First-principles data

Within DFT-r2SCAN, Ir2FeAl in P4/mmm is found to have an unscreened free-carrier plasma energy ħω_p of 2.28 eV, an unscreened plasma energy (minimum over polarisation directions) of 0.70 eV, a first (lowest) plasmon energy of 20.62 eV, a fraction of incident sunlight absorbed by an opaque specimen of 45 %, a daylight transmittance of a 10 nm film of 16 % and a width of the hyperbolic frequency range of 0.00 eV.
Within DFT-r2SCAN, Sc4Bi2AsSe in P2/m is found to have an unscreened free-carrier plasma energy ħω_p of 3.31 eV, an unscreened plasma energy (minimum over polarisation directions) of 2.94 eV, a first (lowest) plasmon energy of 16.28 eV, a fraction of incident sunlight absorbed by an opaque specimen of 57 %, a daylight transmittance of a 10 nm film of 32 % and a width of the hyperbolic frequency range of 0.00 eV.